When the (010) surface of La7Ac2In3N3 (space group Cmmm) is calculated with DFT-PBE, the work function is 2.31 eV.
When Li₂Sr₃Rh₇ (space group No. 166) is calculated with DFT-r2SCAN, the formation energy is -0.22 eV per atom.
We ran r2SCAN+rVV10 on LuAu2 (space group I4/mmm) (no spin) and found that its density is 16.19 g/cm³, its cohesive energy is 4.99 eV/atom and its states at Fermi level is 0.31 per eV per atom.
When K₂PdP₂ (space group No. 141) is calculated with DFT-HSE06, the theoretical least direct gap is 1.36 eV.
When KTeO₂F (space group No. 1) is calculated with DFT-r2SCAN, the theoretical band gap is 2.90 eV.
When Hᵢ in Rb₄TiO₄ (space group No. 2) is calculated with r2SCAN, against HSE06's band edges, the interstitial hydrogen's donor level below the conduction-band bottom is 1.33 eV, the defect's acceptor level, above the valence-band top is 2.97 eV and the defect's deepest level, from the nearer band edge is 1.33 eV.
We ran DFT-PBEsol on WC/HfO₂ (1.8 nm)/SiO₂ (0.7 nm) with 1 Sc in the cap plane and 2 N in the oxygen plane and found that its work of separation is 6.84 J/m².
When Cs₂Ge₂O₃ (space group No. 62) is calculated with the study of doping limits (r2SCAN, against HSE06's band edges), the p-type doping limit above the valence-band top is 0.17 eV.
When the (1 1 4) facet of Pt₂B₂O (space group No. 139) is calculated with DFT-PBE, the surface energy is 1.31 J/m².
We ran DFT-PBE on ThGa (space group No. 63) and found that its formation energy is -0.53 eV per atom.
We ran r2SCAN+rVV10 (on a learned potential's structures, which DFT didn't relax again where its forces were small, with any size correction from that potential's own relaxations) on Cs₃As₂Cl₉ (space group No. 164) and found that its migration barrier for Cl by vacancies in all three directions is 0.82 eV.
We ran DFT-r2SCAN on the (1 1 1̄) facet of Y₂Ru₂Al (space group No. 15) and found that its adsorption energy of whole N2 in r2SCAN is -1.91 eV.